Simulation summary

| compound | space group | system | method | result | expt. |
|---|---|---|---|---|---|
| Hf2ZrNbWC5 | #186 | Cu in dilute solid solution | r²SCAN | solution enthalpy ΔH_sol of copper 2.98 eV; ΔH_sol(Cu) at saturation 2.98 eV; Cu solute misfit volume ΔV 10.1 Å3; excess of the dissolution enthalpy at saturation over its element-referenced value 0.00 eV | - |
| As4S3 | #62 | - | HSE06+D3 | calculated electronic band gap 2.50 eV | - |
| La16Ni7GaO24F16 | #2 | - | r²SCAN+U | calculated electronic band gap 1.59 eV | - |
| AlW2O6 | #2 | - | r²SCAN | bulk modulus 270 GPa | - |
| TiNi12In2Ga13 | #216 | - | r²SCAN+rVV10 | volumetric mass density 8.28 g/cm³; energy above the convex hull of competing phases 63 meV per atom; cohesive energy per atom 4.24 eV atom⁻¹; density of states at the Fermi level 0.52 per eV per atom | - |
| Ca8W7TeO32 | #81 | - | r²SCAN | formation energy from the elements -2.75 eV atom⁻¹ | - |
| Re16C5N3 | #187 | - | r²SCAN | volume 11.5 A^3/atom | - |
| NaLaTi2O6 | #12 | - | a fit to the RPA's screening (on r²SCAN's bands) | screening wave vector 1.40 Å⁻¹ | - |
| double perovskite La2NiIrO6 | - | - | r²SCAN+U | volumetric mass density 8.34 g/cm³; energy above the convex hull of competing phases -4 meV per atom | - |
| Ca2Ru3O8 | #160 | - | r²SCAN | formation energy from the elements -1.83 eV atom⁻¹ | - |
| MoSeS | #164 | - | r²SCAN+rVV10 | formation energy from the elements -0.86 eV atom⁻¹ | - |
| ordered PbMg0.5Zn3.5SnO4 | #8 | - | r²SCAN | calculated electronic band gap 0.00 eV | - |
| AgInW2O8 | #13 | (010) surface plane, slab: large | the study of adsorption in HSE06+D4 (starting from r²SCAN's structures) | E_ads of CO (HSE06+D4) -0.57 eV | - |
| Sb9Te4 | R-3m | - | r²SCAN+D4 | elastic shear modulus 11 GPa; E 29 GPa | - |
| BaCu9Al2 | #141 | - | r²SCAN | volume 14.8 A^3/atom | - |
| TlLa2O2 | #139 | - | GGA-PBEsol | formation energy from the elements -2.46 eV atom⁻¹ | - |
| KSi25P5 | #44 | - | r²SCAN+rVV10 | formation energy from the elements -0.05 eV atom⁻¹ | - |
| IrAsTe | #198 | start: r²SCAN | GW (G0W0@r²SCAN) | calculated electronic band gap 1.28 eV | - |
| Zn5Al3CrTa3N12 | Pc | - | r²SCAN | volume 12.0 A^3/atom | - |
| YB3O6 | #15 | - | r²SCAN+rVV10 | formation energy from the elements -3.01 eV atom⁻¹ | - |
| Mg4Ta2O9 | #1 | - | r²SCAN | volumetric mass density 5.98 g/cm³; cohesive energy per atom 6.28 eV atom⁻¹ | - |
| ScMg2Ni | #63 | - | r²SCAN | volume 19.5 A^3/atom | - |
| cubic NbN | - | (100) surface plane | r²SCAN | E_vac − EF 3.00 eV | NbN (Fm-3m): work function = 4.72 eV (MOCVD film, few at.% C and O) |
| LiCa3ErO5 | #5 | - | r²SCAN | static dielectric constant κ 19.1 | - |